Computed values

compound; symmetry; system; functional; remark; result
beta-trisilicon tetranitride; -; Pd at the Si position (PdSi), charge +1, spin 1/2, about Cs symmetry, nucleus: N with 2 Si at 1.72 to 1.74 Å and 1 Pd at 1.96 Å, 1.96 Å from the atom with the most spin, mean of 2 alike; DD-PBE0 on HSE06 geometries; -; "¹⁴N Fermi contact hyperfine constant 6.32 MHz; nitrogen-14 anisotropic hyperfine parameter (A∥ − a)/2 11.2 MHz; ¹⁴N NQCC 3.90 MHz; local spin population from Voronoi analysis 0.173 electrons"
O vacancy near the interface of a-Al2O3 on ML MoS2; -; 3.8 Å into the amorphous Al2O3 from interface 2, at a site bonded to 3 Al; HSE06+D3(BJ); "one site in one model; a nearby site is lower; a lower state of another sort isn't counted; not converged with the cell's size; a lower structure may be missing; this method missed its lab check"; "CTL (+2/+1) referenced to the VBM of single-layer MoS2 2.08 eV; E_C − ε(+2/+1) for monolayer MoS2 0.04 eV; E_t − E_v (+2/+1), a-Al2O3 3.03 eV; CTL (+2/+1) depth below the a-Al2O3 CBM 2.40 eV"
otherwise H-saturated Si(001)(2×1) containing SB steps without rebonding; -; "reaction BH2* + H* → BH* + H2(g) (elimination from an adsorbed fragment; the group's H leaves with the other site's H) at two neighbouring atoms of a step's edge (Si-BH2 and Si-H), 4.73 nm² cell"; HSE06-D3(BJ)//r2SCAN+rVV10; "not checked against measurements; a spin crossing wasn't calculated"; ΔE‡ 2.61 eV
gaseous CrO; -; name: chromium monoxide; binary-encounter-Bethe (BEB) theory on G0W0 levels//ωB97X-D3(BJ); not checked against measurements; "⟨σ_ion v⟩ for Maxwellian electrons at kT_e = 2 eV 3.7e-16 m³/s; ⟨σ_ion v⟩ for Maxwellian electrons at kT_e = 3 eV 2.3e-15 m³/s; ⟨σ_ion v⟩ for Maxwellian electrons at kT_e = 5 eV 1.2e-14 m³/s; ⟨σ_ion v⟩ for Maxwellian electrons at kT_e = 10 eV 4.9e-14 m³/s"
Ga_Cu substitutional defect in amorphous Cu50Zr50; -; mean over sites; PBEsol on r2SCAN geometries; "not checked against measurements; a learned potential made the glass; some hops end in hardly any well; only 1 site gave a value; sites were chosen for an easy hop of the host's atom"; E_m (hop into adjacent Cu vacancy) 0.34 eV
a bilayer of ZrSSe (S-Zr-Se from the bottom) on ZrS2 in AbC AcB stacking; -; sites lettered from the bottom, anions in capitals, strained to a common lattice; rev-vdW-DF2; not checked against measurements; "potential step (top vacuum minus bottom vacuum) 18.5 mV; rigid-layer shear mode frequency 15.3 cm-1; rigid-layer breathing mode frequency 37.4 cm-1"
transition state for O diffusion into Si-terminated Mo3Si(110); -; the most weakly bound atom of an adsorbed layer of 10.3 O atoms/nm² (7 per cell), with the others left on the surface, between its most stable site up to 2.15 Å deep and that 2.15 to 4.3 Å deep; rev-vdW-DF2; -; "O height above the topmost atoms of the clean surface -2.38 Å; nearest-neighbor O–Si distance 1.70 Å; nearest-neighbor O–Mo distance 2.03 Å; distance d_O–O to the nearest neighbouring O of the overlayer 2.87 Å; Bader effective charge of O -1.43 e"
4H-carborundum; P63mc; O–B defect pair (OC–BC), 4H polytype, charge 0, Cs symmetry, atom: the defect's B, with 4 Si as neighbours; RPBE at r2SCAN's lattice; -; highest single-atom vibrational wavenumber with all other atoms frozen 838 cm-1
amorphous In-Ga-Zn oxide (In:Ga:Zn = 2:1:3); -; O atom (neighbours Ga at 1.86 Å (which has 4 O), Zn at 1.99 Å (4 O), Zn at 2.09 Å (4 O), In at 2.18 Å (6 O)), defect-free, quenched sample 7; r2SCAN; "not checked against measurements; a learned potential made the glass"; ΔE_B(O 1s, initial state) with respect to the pristine-film O average 0.78 eV
atomic H adsorbed on Al-terminated RuAl(100) precovered with 1.9 dmbd per nm²; -; 1.61 nm² cell, dmbd: 2,3-dimethylbutadiene; optB88-vdW//rev-vdW-DF2; the same calculation in rev-vdW-DF2 missed its lab check on clean surfaces; H2(g)-referenced formation energy -0.23 eV
otherwise H-covered Ge(110); -; band of the symmetric B-H stretch of BH2 bonded to two Ge (one mode per cell) at the reacting site after the step B2H6(g) → BH3* + BH3(g) (at two bonded surface atoms (bare Ge and bare Ge)), 1.4 nm² cell; rev-vdW-DF2; "not checked against measurements; the product may have lower forms"; infrared intensity I_⊥ (per cell, field perpendicular to the surface plane) 13 km/mol
bare GaAs(111)A(2×2) slab; -; "reaction AsH3(g) → AsH2* + H* (dissociative adsorption; AsH2 goes to the Ga atom and H to the As atom) at two bonded surface atoms (bare Ga and bare As), 1.66 nm² cell"; HSE06-D3(BJ)//r2SCAN+rVV10; r2SCAN+rVV10 missed its lab check on barriers; "surface reaction barrier from the adsorbed reactant, E_act 1.09 eV; transition-state energy relative to the separated reactants 0.54 eV; barrier for the reverse reaction 1.17 eV; overall reaction barrier, maximum energy rise from any state to a subsequent state 1.09 eV"
HF2⁻-mediated Ga–As bond scission in the GaAs model cluster Ga(OH)2(H2O)-AsH2 in water; -; 3 further explicit waters, etchant at 1 mol/L, a path on which the metal first binds the new group; PBE0-D3(BJ)/SMD//B3LYP-D4; "this method missed its lab check; includes the metal's uptake of water; the metal may hold too few waters"; "Gibbs energy change at 25 °C from the separated reactants to the first intermediate (bond uncleaved, metal bearing a new group other than water) -23.4 kJ mol⁻¹; G_rel of intermediate 2 after coordination of a new non-water ligand to the metal and before bond cleavage (25 °C, reference: separated reactants) 22.0 kJ mol⁻¹"
Co diffusion along the Σ13 (31-40)[0001] symmetric tilt grain boundary in hcp Ru; -; -; PBEsol; the same calculation in r2SCAN missed its lab check; "activation enthalpy of diffusion in the [0001] direction, including any defect formation enthalpy 2.96 eV; activation enthalpy of diffusion in the [5-720] direction, including any defect formation enthalpy 3.37 eV; change in diffusion activation energy from bulk to boundary (direction of lowest activation energy) -2.23 eV; activation energy in the easiest direction minus the bulk value, plus the segregation energy -2.73 eV"
β-gallia; C2/m; Ti–Li defect pair (TiGa–LiGa), charge +1, spin 1, on the Ga site with 4 O at a mean 1.84 Å and the Ga site with 6 O at a mean 2.00 Å, about C1 symmetry, nucleus: Ga with 4 O at 1.82 to 1.89 Å, 4.73 Å from the atom with the most spin; PBEsol on HSE06 geometries; -; "C_Q(⁶⁹Ga) 16.7 MHz; local spin population from Voronoi analysis -0.004 electrons"
α-cristobalite SiO2(101) slab terminated by 4.9 single Si–OH groups per nm² of surface; -; etch step (*NH)SiF3 + HF(g) → *NH2 + SiF4(g) (HF breaking the last Si-N back bond), 1.63 nm² cell; HSE06-D3(BJ)//r2SCAN+rVV10; "r2SCAN+rVV10 missed its lab check on barriers; the reference surface relaxed to a lower form; the saddle covers only part of the step"; "E(TS) − E(adsorbed reactants) 0.93 eV; transition-state energy relative to the separated reactants 0.37 eV; energy barrier for the reverse reaction, starting from an intermediate 1.07 eV"
m-ZrO2(010) with TiN(001) top and bottom electrodes and 5.5 additional O atoms per nm²; -; "O atom (bonded to 1 C at 1.30 Å, 1 Ti at 2.08 Å and 1 Zr at 2.18 Å; bonded to the added C; 1.7 Å into the monoclinic ZrO2(010) from the electrode's outer plane) at interstitial C (1.3 Å outside the electrode's outer plane) in a stack"; LAK ΔSCF on r2SCAN geometries; "atoms' shifts narrowly missed their lab check; one small model of the interface; the oxide's binding energies are probably too high"; O 1s XPS peak position in binding energy (E_F = 0, calibrated to one measured peak) 532.68 eV
gaseous P(NH2)3; -; name: triaminophosphine; G0W0@ωB97X-D3(BJ)//ωB97X-D3(BJ); -; "vertical ionization energy from occupied level 1 (counted from the HOMO, degenerate levels as one) 8.5 eV; vertical ionization energy from occupied level 2 (counted from the HOMO, degenerate levels as one) 9.6 eV; vertical ionization energy from occupied level 3 (counted from the HOMO, degenerate levels as one) 11.0 eV; vertical ionization energy from occupied level 4 (counted from the HOMO, degenerate levels as one) 11.7 eV; vertical ionization energy from occupied level 5 (counted from the HOMO, degenerate levels as one) 14.1 eV; vertical ionization energy from occupied level 6 (counted from the HOMO, degenerate levels as one) 14.9 eV"
bare CoSi2(111), ending in a Si-Co-Si trilayer; -; "surface Co atom (bonded to 7 Si, and to I and Ti of the adsorbate; 0.4 Å below the adsorbate-free surface's top heavy atom; one of 2 alike) beside reacted TiI4 (split into I3Ti (on Co and Si) and I (on Co and Si)), coverage 0.91 per nm²"; r2SCAN on r2SCAN+rVV10 geometries; other products may be lower; "ground-state partial charge on Co from Bader analysis -0.84 e; Q_Bader of Co (final state, incl. core-hole charge) -0.57 e"
zinc-blende ZnS; F-43m; Au interstitial (Au_i), in the lowest form on its migration path; HSE06; not checked against measurements; "charge-state +1 relaxation volume, Fermi level pinned to the valence band edge 29.5 Å^3; charge-state +1 relaxation volume, Fermi level pinned to the conduction band edge 39.6 Å^3"
non-crystalline sp² BN; -; reaction B-N + HBr → B-Br + H-N of one molecule with one B-N bond, at one 1.44 Å bond picked as typical, with the attacked B bonded to 3 N, and the leaving N to 3 B at angles of 110° and 119° to the bond; rev-vdW-DF2 on r2SCAN+rVV10 geometries; "barely checked against measurements; the glass is a bond-switching model; probably about 0.2 eV too low, to judge by coupled cluster on molecules; the highest of 3 saddles"; "TS energy (relative to the isolated molecule and bare glass) 2.63 eV; activation energy relative to the molecule's lowest-energy state next to the bond 2.13 eV"
the reaction Mo(PhEt)2* → Mo(PhEt)* + PhEt* on Mo(110) precovered with 1.1 PhEt per nm²; -; 1.75 nm² cell, PhEt: ethylbenzene; harmonic transition-state theory on r2SCAN+rVV10//rev-vdW-DF2; "the same calculation in rev-vdW-DF2 missed its lab check on clean surfaces' barriers; only an estimate, as no saddle converged; may be too fast, as any rise to the separated fragments isn't counted"; "decadic logarithm of the forward rate coefficient in s⁻¹ at 200 °C 3.1; decadic logarithm of the forward rate coefficient in s⁻¹ at 300 °C 4.6; decadic logarithm of the forward rate coefficient in s⁻¹ at 400 °C 5.7"
the gas-phase abstraction RhH(PF3)4 + H → Rh(PF3)4 + H2; -; -; ωB97X-D3(BJ); -; "molar reaction entropy Δ_rS at T = 298 K and p = 1 bar 35.0 J/(mol K); ΔZPE of reaction 3.7 kJ mol⁻¹"
monoanion [Pb(C6H4O2)(OH)]⁻ in water solution; -; "distorted trigonal pyramidal, singlet, ligand bound by 2 phenolic O; ligand, in any protonation state: catecholate"; B3LYP-D4/C-PCM with no outer waters; -; "O–H distance for the bond involving the most positive hydrogen atom 0.970 Å; zero-point energy 254.2 kJ mol⁻¹; coordination number of lead 3"
aqueous acid etch step on an oxidized Ge nitride surface (cluster GeF3-NHGe(OH)3, Ge-N bond hydrolyzed with H3O⁺); -; 3 further explicit waters, etchant at 1 mol/L, associative path; B3LYP-D4/C-PCM; "this method missed its lab check; probably too high, as the hydronium must stay beside the bond"; free-energy increase ΔG at 25 °C between the two states identified by ωB97M-V as setting the barrier 45.1 kJ mol⁻¹
one additional F atom incorporated in an amorphous W2C matrix; -; mean over cells; r2SCAN; "not checked against measurements; the glass itself settled at a site, which makes this unsure; a most stable site has a host atom moved to another place, and a lower one may have been missed; the search's rougher settings may have chosen the wrong site or path; a learned potential made the glass"; ΔE_ZPE for the solution energy at the most stable site from F2(g) 0.03 eV
cubic yttrium(III) oxide; Ia-3; vacancy–vacancy defect pair (VY–VO), charge -2, spin 1/2, on the Y site with 6 O at a mean 2.28 Å, about C1 symmetry, nucleus: Y with 5 O at 2.11 to 2.34 Å, 3.7 Å from the atom with the most spin; HSE06; -; "local spin population from Voronoi analysis 0.135 electrons; atomic s spin population ρ_s (PAW sphere) 0.006 electrons; atomic p spin population ρ_p (PAW sphere) 0.025 electrons; integrated d spin density inside the atomic PAW sphere 0.033 electrons; f-orbital spin population in the atom's PAW sphere 0.003 electrons"
a 3-atom Sb cluster on bare InP(110); -; unreacted with the surface; r2SCAN+rVV10; this method missed its lab check; energy difference between heaped or upright and flat-lying structures (former minus latter) 0.68 eV
Ge4SeS3; P-1; Ca at the Ge position (CaGe), an ordered alloy, on the 2i site with 3 S neighbours at a mean 2.44 Å, with the pure elements as reservoirs; HSE06; not checked against measurements; "defect formation energy at mid-gap -3.59 eV; defect charge state q (E_F at midgap) 0.00 e; ΔE_f(q = 0) with the Fermi energy at the VBM -3.59 eV"
reaction HfCp2NCl* → HfCp2Cl* + N* on Hf/N-terminated HfN(100); -; -; rev-vdW-DF2; "this method missed its lab check; only an estimate, as no saddle converged"; intrinsic activation energy of the surface step, from the adsorbed reactant 2.49 eV
monoclinic HfO2; P21/c; C on O's site next to Sn on Hf's site, on the O site with 3 Hf neighbours at a mean 2.08 Å, net spin 0 μB at charge +2 and 1 μB at charge +1, in a metastable form at charge +1; HISS; "it has rearranged away from the named sites; one charge is never the lowest (negative U); from an extrapolated curve; such barriers missed their lab check, and real ones can be far lower"; E_b,n (classical, CC diagram, q = +2 before capture) 0.01 eV
alpha-aluminum trifluoride; R-3c; Mo at the Al position (MoAl); DD-RSH-CAM; -; "shortest Mo–F bond length, q = -3 2.07 Å; molybdenum displacement from the lattice site in the -3 charge state 0.21 Å"